With PBEsol ΔSCF on r2SCAN+rVV10 geometries, we obtain for a surface O atom (bonded to Si, and to Hf of the adsorbate; 0.3 Å below the adsorbate-free surface's top heavy atom) beside the adsorbed product of the step O-HfCl3* + N2H4 → O-HfCl2(NHNH2)* + HCl (earlier: HfCl4 binds at O-H and loses Cl as HCl) on α-cristobalite SiO2(101) with 4.9 single silanols per nm² (coverage 0.61 per nm²) (remark: its lab check passed, but had no case like this; the product may have lower forms) a binding energy E_b of the oxygen 1s level with respect to the vacuum level of the surface without adsorbates (calibrated to one measured line) of 536.98 eV and an O 1s binding energy shift relative to the substrate peak of -0.96 eV.